DFT results

1. ordered Hf0.5Zr0.25Ti0.25S2 (space group P2/m): PET-MAD-S 1.6 (machine-learned potential) (remark: doubtful: it includes the strain energy of another functional's geometry) E_f -1.75 eV atom⁻¹
2. ordered In0.5Al0.5As0.25Sb0.75 (space group Pm), Ge at the As position (GeAs) (site 1 of 2), 1/4 substitution: PET-OMat-S+D3(BJ) (machine-learned potential) ΔE_sub 0.87 eV
3. zinc-blende GaSb (space group F-43m), (110) surface, 6.6 Å film: HSE03 E_vac − E_CBM 4.33 eV [experiment: electron affinity = 4.06 eV (single crystal, (110) face, photoelectric threshold minus gap)]
4. InGaAl2O6 (space group R3): HSE06@PBE calculated largest spacing between adjacent energy levels near the Fermi level 4.924 eV, calculated energy gap between occupied and unoccupied states 4.924 eV